First-principles data

ZnO (wurtzite), Mg content 16.7% of cation sites, (0001) film at -2% biaxial strain, one quasi-random Zn40Mg8O48 cell / r2SCAN+rVV10 (remark: not checked against measurements) / longitudinal sound speed along c at open circuit 7.11 km/s
AlN (wurtzite), Sc content 8.33% of cation sites, (0001) film at -3% biaxial strain, one quasi-random Al44Sc4N48 cell / r2SCAN (remark: not checked against measurements) / longitudinal sound speed along c at open circuit 11.19 km/s
wz-AlN with Zr and compensating vacancies on 18.8% and 6.25% of the cation lattice sites, respectively, stress-free, one quasi-random Al36Zr9N48 cell / r2SCAN+rVV10 / longitudinal sound speed along c at open circuit 8.62 km/s
Al0.83Sc0.17N (wurtzite), La content 2.08% of cation sites, stress-free, one quasi-random Al39Sc8LaN48 cell / PBEsol / longitudinal sound speed along c at open circuit 9.25 km/s
scandium-doped wurtzite GaN (25% of cation sites) with dopants filling consecutive basal planes in turn, stress-free, Ga36Sc12N48 cell / HSE06 (remark: not checked against measurements) / longitudinal sound speed along c at open circuit 7.87 km/s
Al0.75Sc0.25N:P (wurtzite, 2.08% of anion sites substituted), stress-free, one quasi-random Al36Sc12PN47 cell / LDA / longitudinal sound speed along c at open circuit 9.10 km/s
wz-Zn0.67Mg0.33O with La and compensating vacancies on 12.5% and 6.25% of the cation lattice sites, respectively, stress-free, one quasi-random Zn23Mg16La6O48 cell / r2SCAN (remark: not checked against measurements) / longitudinal sound speed along c at open circuit 5.93 km/s
wurtzite GaN with Be on 12.5% of the cation sites and Sn on 12.5% of the cation sites, stress-free, one quasi-random Ga36Be6Sn6N48 cell / LDA (remark: not checked against measurements) / longitudinal sound speed along c at open circuit 7.82 km/s
zinc- and hafnium-codoped wurtzite AlN, with 16.7% and 16.7% of cation sites occupied, respectively, (0001) film at +1% biaxial strain, one quasi-random Al32Zn8Hf8N48 cell / r2SCAN+rVV10 (remark: not checked against measurements) / longitudinal sound speed along c at open circuit 7.41 km/s
AlN (wurtzite), Y content 16.7% of cation sites, (0001) film at -1% biaxial strain, one quasi-random Al40Y8N48 cell / r2SCAN (remark: not checked against measurements) / longitudinal sound speed along c at open circuit 9.41 km/s
BeO (wurtzite), Zn content 16.7% of cation sites, stress-free, one quasi-random Be40Zn8O48 cell / PBEsol (remark: not checked against measurements) / longitudinal sound speed along c at open circuit 10.28 km/s
Al0.75Sc0.25N (wurtzite), B content 2.08% of cation sites, stress-free, one quasi-random Al35Sc12BN48 cell / HSE06 / longitudinal sound speed along c at open circuit 9.35 km/s
AlN (wurtzite), Y content 41.7% of cation sites, stress-free, one quasi-random Al28Y20N48 cell / PBEsol / longitudinal sound speed along c at open circuit 7.24 km/s
GaN (wurtzite), La content 25% of cation sites, stress-free, one quasi-random Ga36La12N48 cell / r2SCAN (remark: not checked against measurements) / longitudinal sound speed along c at open circuit 6.34 km/s
magnesium- and vanadium-codoped wurtzite AlN, with 8.33% and 4.17% of cation sites occupied, respectively, stress-free, one quasi-random Al42Mg4V2N48 cell / r2SCAN / longitudinal sound speed along c at open circuit 10.54 km/s
wurtzite GaN with Sc on 41.7% of the cation sites, with the dopants filling adjacent basal planes in turn, stress-free, Ga28Sc20N48 cell / r2SCAN+rVV10 (remark: not checked against measurements) / longitudinal sound speed along c at open circuit 7.54 km/s
wurtzite AlN with Mg on 16.7% of the cation sites and Ti on 16.7% of the cation sites, (0001) film at +1% biaxial strain, one quasi-random Al32Mg8Ti8N48 cell / r2SCAN (remark: not checked against measurements) / longitudinal sound speed along c at open circuit 9.12 km/s
wurtzite GaN with Hf on 6.25% of the cation sites and compensating vacancies on 2.08% of the cation sites, stress-free, one quasi-random Ga44Hf3N48 cell / LDA (remark: not checked against measurements) / longitudinal sound speed along c at open circuit 7.44 km/s
wz-AlN:La (8.33 at.% of cations) with La in unbroken [0001] columns, stress-free, Al44La4N48 cell / r2SCAN+rVV10 / longitudinal sound speed along c at open circuit 10.35 km/s
AlN (wurtzite), Ga content 33.3% of cation sites, stress-free, one quasi-random Al32Ga16N48 cell / r2SCAN / longitudinal sound speed along c at open circuit 9.84 km/s
lithium- and scandium-codoped wurtzite ZnO, with 25% and 25% of cation sites occupied, respectively, stress-free, one quasi-random Zn24Li12Sc12O48 cell / r2SCAN+rVV10 (remark: not checked against measurements) / longitudinal sound speed along c at open circuit 5.93 km/s
beryllium- and titanium-codoped wurtzite GaN, with 16.7% and 16.7% of cation sites occupied, respectively, stress-free, one quasi-random Ga32Be8Ti8N48 cell / PBEsol (remark: not checked against measurements) / longitudinal sound speed along c at open circuit 7.62 km/s
beryllium- and tin-codoped wurtzite AlN, with 25% and 25% of cation sites occupied, respectively, stress-free, one quasi-random Al24Be12Sn12N48 cell / LDA / longitudinal sound speed along c at open circuit 8.61 km/s
wurtzite AlN with oxygen substituted on 6.25% of anion sites and a compensating cation-vacancy concentration of 2.08% of cation sites, (0001) film at 0% biaxial strain, Al47N45O3 cell / r2SCAN+rVV10 (remark: not checked against measurements) / longitudinal sound speed along c at open circuit 10.98 km/s